Simulation summary

DFT-r2SCAN gives MgCrMn2B4 (Pmmm) a formation enthalpy of -0.24 eV/atom.